Calculated properties

| crystal | system | theory | remark | result |
|---|---|---|---|---|
| 5-atom iridium cluster on the (110) surface of tungsten | lowest-energy 3D or upright configuration | r2SCAN+rVV10 | - | shortest Ir-Ir distance in the cluster 2.45 Å; closest contact with a surface W atom 2.42 Å; total Bader charge of the cluster -3.02 e; total Hirshfeld spin moment of the cluster 0.0 μB; binding energy of the cluster to the surface, relative to the free cluster in the same frozen geometry (positive if bound) 22.56 eV |
| gas-phase reaction HfCpCl3 + SiF(OH)(OSiH3)2 → Hf(OSiF(OSiH3)2)Cl3 + CpH | second reactant: a molecular model of a silanol beside a fluoride; surface modeled: silica | ωB97X-D3(BJ) | another of the model's groups binds in the highest saddle, which may lie too low | entropy of activation at 298 K and 1 bar (singlet pathway, from separated reactants) -246.0 J/(mol K); ZPE correction to the singlet barrier height measured from the isolated reactants -7.7 kJ mol⁻¹ |
| Al adatom on Au-terminated fluorite AuAl2(100) | unreconstructed surface, lowest-energy termination | DFT-PBEsol | the same calculation in r2SCAN missed its lab check on pure metals' adatoms; its lowest form is 2 × Al vacancy plus 3 × Al adatom; may not be converged with the cell's size; this ideal face wouldn't be stable in equilibrium | migration energy barrier 0.85 eV; saddle-point energy relative to the unreconstructed defect 0.10 eV |
| gaseous TeOCl | name: chlorooxotellurium | PBE0-D3(BJ)//ωB97X-D3(BJ) | not checked against measurements | vertical ionisation energy (VIE) 9.30 eV; adiabatic ionization energy 9.24 eV; EA (vertical) 1.89 eV |
| nitrogen–chlorine neutral-atom pair in isolation | b = 0 trajectory on the lowest electronic state found, as a function of relative translational energy | scalar-relativistic r2SCAN | not checked against measurements | minimum internuclear distance at a collision energy of 1 eV 1.236 Å; minimum internuclear distance at a collision energy of 3 eV 1.185 Å; minimum internuclear distance at a collision energy of 10 eV 1.075 Å; minimum internuclear distance at a collision energy of 30 eV 0.930 Å; minimum internuclear distance at a collision energy of 100 eV 0.736 Å; minimum internuclear distance at a collision energy of 300 eV 0.519 Å |
| the reaction CH3C(C)CHC(CH)CH3* → CH3C(CH)CHC(C)CH2* + H* on Ru(10-15) | - | optB88-vdW//rev-vdW-DF2 | not checked against measurements | reaction energy with each species adsorbed separately -0.48 eV |
| polar o-phase of ZrO2 (Pca2_1) with Sn substituting 6.25% of the cations and 1.56% of the O sites left vacant without charge compensation | mechanically free, single Zr30Sn2O63 SQS, monodomain, long axis as 1, polarization as 3, sign of P taken from the fluorite reference | r2SCAN+rVV10 | not checked against measurements | elastic stiffness coefficient c44 (Voigt notation) 82 GPa; elastic stiffness coefficient c55 (Voigt notation) 79 GPa; elastic stiffness coefficient c66 (Voigt notation) 113 GPa |
| (130) twin boundary of monoclinic HfO2 | - | DFT-PBEsol | not checked against measurements; a lower structure may exist | W_sep 2.67 J/m^2 |